Calculated properties

## WIr3 (space group Pm-3m)
SOGGA results
formation energy per atom: -0.3 eV/atom

## Fe6B2Si (space group Immm), neutral Si-on-B antisite defect (Si_B) (9-fold site), 36-atom cell, μi = μi(pure element)
SevenNet-0 (machine-learned potential) results
ΔEf: 1.3 eV

## La2AuGe (space group P2_1/m), neutral Ge vacancy (V_Ge), supercell of 32 atoms
DFT-r2SCAN results
N(E) within ~0.4 eV of EF: 0.931 states/eV per atom

## CsCoF3 (space group P6_3/mmc)
DFT-PBEsol results
total magnetic moment per atom: 0.6 μB/atom

## GdAlO3 perovskite (space group Pnma), As dopant on an Al site (As_Al), 1/8 substitution
DFT-PBEsol results
unit cell dimension a: 5.404 Å
unit-cell parameter b: 7.499 Å
c: 5.264 Å
average nearest-neighbor distance at the 6-coordinate dopant site: 2.076 Å
ΔV_atom/V_atom: 3.479 %

## (101)-oriented HfV2Ga4 surface (space group I4/mmm), 12.0 Å thick layer
HSEsol results
N(E) within ~0.2 eV of EF: 0.372 states/eV per atom

## Nb3N (space group Pnma), Ti dopant on a Nb site (Ti_Nb) (14-fold site), 1/24 substitution
DFT-r2SCAN results
unit cell dimension a: 5.523 Å
unit-cell parameter b: 7.992 Å
c: 5.464 Å
average nearest-neighbor distance at the 2-coordinate dopant site: 2.129 Å
ΔV_atom/V_atom: -0.349 %

## Hf2ZrSn2Se10 (space group P-3m1), S dopant on a Se site (S_Se) (site 5 of 5), 1/30 substitution
rVV10 results
computed widest DOS gap near the Fermi level EF: 0.279 eV
computed E_gap (HOMO-LUMO): 0.279 eV

## (110)-oriented Sc3AuAl2 surface (space group P4/mmm), 7.2 Å thick layer
r2SCAN+SOC results
N(E) within ~0.2 eV of EF: 0.860 states/eV per atom

## Pt2In3, film with its surfaces parallel to the (0001) planes, approximately 11 Å thick, with Ga on the outermost In sites
DFT-HSE06 results
N(E) within ~0.2 eV of EF: 0.234 states/eV per atom

## (100)-oriented Ga3PAs2 surface (space group C2), 17.8 Å thick layer
vdW-DF-cx results
remark: doubtful: it includes the strain energy of another functional's geometry
surface energy σ: 0.9 J/m2

## Pb7S4Se3 (space group Cm), Sb dopant on a Pb site (Sb_Pb) (site 7 of 7), 1/21 substitution
r2SCAN+rVV10 results
remark: doubtful: it includes the strain energy of another functional's geometry
ΔE_sub: 1.7 eV

## Y2CuO4 (space group Cmce), (110) surface, 4.9 Å film
HISS results
N(E) within ~0.2 eV of EF: 0.173 states/eV per atom

## (110)-oriented ZrMoO4 surface (space group I4_1/amd), 3.5 Å thick layer
DFT-PBEsol results
remark: doubtful
surface energy σ: 1.0 J/m2

## LaCo3Rh2 (space group Cmmm)
DFT-PBEsol results
computed VBM–CBM gap: 0.0 eV

## CaMoO4 (space group I4_1/amd), neutral Mo vacancy (V_Mo), 48-atom cell, μi = μi(pure element)
DFT-PBEsol results
ΔEf: 16.2 eV

## Pd5InGe (space group P4/mmm), Li substituting for Pd (12-fold site), 1 in 20
r2SCAN+D3(BJ)-ATM+SOC results
ΔE_sub: -0.4 eV

## CaIrP (space group P213), (001) surface, 9.2 Å film
DFT-PBEsol results
surface energy σ: 1.5 J/m2

## Pd3Se4 (space group C2/m)
PET-OMAD-S (machine-learned potential) results
formation energy per atom: -0.3 eV/atom

## In6N5As (space group P31m), neutral As self-interstitial (As_i), supercell of 36 atoms
DFT-HSE06 results
computed widest DOS gap near the Fermi level EF: 0.376 eV
computed E_gap (HOMO-LUMO): 0.000 eV

## HfSn2GeO8 (space group Cm), neutral Hf-on-Sn antisite defect (Hf_Sn) (site 1 of 2), 36-atom cell, μi = μi(pure element)
DFT-r2SCAN results
ΔEf: -5.6 eV

## Hf4CoBi2 (space group C2/c)
vdW-DF2 results
N(E) within ~0.4 eV of EF: 0.781 states/eV per atom

## Pt2Sn3 (space group P6_3/mmc), Ni dopant on a Sn site (Ni_Sn) (10-fold site), doped with 5.56% nickel
HSE12s results
N(E) within ~0.4 eV of EF: 0.294 states/eV per atom

## (110)-oriented YB6 surface (space group Pm-3m), 11.5 Å thick layer
r2SCAN+SOC results
N(E) within ~0.2 eV of EF: 0.157 states/eV per atom